We ran HSE on ordered In0.25Ga0.25Al0.5Sb0.5As0.5 (space group Cm, #8) (under uniaxial strain of +3.6% in the [010] direction) and found that its calculated smallest direct gap is 0.954 eV, its strain-induced change in total energy is 9.277 meV/atom and its uniaxial stress (tension positive) is 2.981 GPa.